{"formula": "HfMgPdPt", "sg": "F-43m", "case": "(110) face, 4.6 Å thick", "xc": "r2SCAN", "surface energy [J/m²]": 1.45}
{"formula": "Lu2O5Zr", "sg": "Cmcm", "case": "(001) face, 5.4 Å thick", "xc": "HSE06", "surface energy [J/m²]": 1.47}
{"formula": "AlRh8", "sg": "I4/mmm", "case": "(110) face, 22.7 Å thick", "xc": "r2SCAN+D3(BJ)", "remark": "doubtful: it includes the strain energy of another functional's geometry", "surface energy [J/m²]": 2.87}
{"formula": "Al2MoO6", "sg": "P4_2/mnm", "case": "(001) face, 12.9 Å thick", "xc": "PBEsol", "surface energy [J/m²]": 1.47}
{"formula": "Ti4Nb3", "sg": "I4/mmm", "case": "(101) surface, 9.7 Å film", "xc": "PBEsol", "surface energy [J/m²]": 2.17}
{"formula": "Al2Au2Y", "sg": "I4/mmm", "case": "(100) face, 4.1 Å thick", "xc": "r2SCAN", "surface energy [J/m²]": 1.43}
{"formula": "Sr2CaIr", "sg": "Pnma", "case": "(010) surface, 9.7 Å film", "xc": "optB88-vdW", "remark": "doubtful: it includes the strain energy of another functional's geometry", "surface energy [J/m²]": 0.47}
{"formula": "BaPt2Zn4", "sg": "P42/mnm", "case": "(100) surface, 3.9 Å film", "xc": "LDA", "remark": "doubtful: it includes the strain energy of another functional's geometry", "surface energy [J/m²]": 1.71}